1. Sr<sub>2</sub>TiRuO<sub>6</sub> (space group I4/m), -1.6% biaxial strain parallel to (001): MACE-MPA-0 (machine-learned potential) E<sub>strain</sub> 4.772 meV atom⁻¹, mean in-plane stress σ<sub>∥</sub> (positive = tensile) -3.895 GPa
2. AuMg<sub>3</sub> (space group P-6m2): WC formation energy from the elements -0.20 eV/atom